Calculated properties

| formula | space group | case | theory | calculated E$_{g}$^dir [eV] |
|---|---|---|---|---|
| rhombohedral Cs$_{2}$LiLuCl$_{6}$ | R$\bar{3}$m | - | hybrid DFT (HSE06) | 6.825 |
| orthorhombic TiSiO$_{4}$ | Cmmm | uniaxial strain ∥ [100]: -2.25% | DFT (PBE) | 1.060 |
| Bi$_{2}$Se$_{2}$Te | - | nanosheet, strained +0.8% along both in-plane axes | HSE06@PBE | 1.951 |
| rhombohedral InAlO$_{3}$ | R32 | - | HSEsol | 4.152 |